DFT results

| Crystal | System | Method | Remark | no. of mobile electrons per dopant atom |
|---|---|---|---|---|
| In2O3 (Ia-3) with P on 6.25% of the In sites (1.9×10²¹ cm⁻³) | periodic array of neutral dopants, site beside 6 O, at the undoped r2SCAN lattice, site symmetry 2, no spin-orbit coupling | LAK on r²SCAN geometries | not checked against measurements; the host is distorted throughout the cell; one dopant per cell can't show mixed charge states | 2 |
| Lu-doped InGaZnO₄ (R3m, 11.1% of Zn sites substituted, 1.4×10²¹ cm⁻³) | crystal with separate Ga and Zn layers, neutral dopants in a periodic supercell, undoped r2SCAN lattice parameters, without SOC | LAK on r²SCAN geometries | not checked against measurements | 1 |
| wurtzite CdSe (P63mc) with Ga on 6.25% of the Cd sites (1.1×10²¹ cm⁻³) | periodic array of neutral dopants, at the undoped r2SCAN+rVV10 lattice, no spin-orbit coupling | r²SCAN | not checked against measurements; one dopant per cell can't show mixed charge states | 1 |
| wurtzite CdSe (P6₃mc) with an I-for-Se substitution of 6.25%, 1.1×10²¹ per cm³ | non-SOC calculation, ordered array of charge-neutral dopants, undoped r2SCAN+rVV10 cell parameters | r²SCAN | not checked against measurements | 1 |